First-principles data

Formula  Symmetry  Method  Remark  Energy of mixing from H3SBr and H3SI in the R3m structure [meV/atom]
H6S2IBr  R3m, no. 160  r2SCAN-L  doubtful: it includes the strain energy of another functional's geometry  2.341